Crystal & Space group & Theory & Result \\
\hline
CrLa2N3 & C2/c & DFT (r2SCAN) & DOS(EF) 0.27 per eV per atom \\
NiZn & C2/m & DFT (r2SCAN) & average Bader volume of Ni 12.0 Å^3; average Bader volume of Zn 11.3 Å^3 \\
GeVO4 & I41md & r2SCAN+U & electron density-of-states effective mass 11 m_e; CB effective density of states at 300 K 9.2e+20 cm^-3; energy difference from the first conduction band to the next with the same spin 0.11 eV; effective mass of a hole (m*h) 6.3 m_e; mdh* 7.5 m_e; Nv at 300 K 5.2e+20 cm^-3 \\
CoUH6 & R-3m & DFT (r2SCAN) & dNN(Co–H) 1.53 Å; dNN(U–H) 2.42 Å \\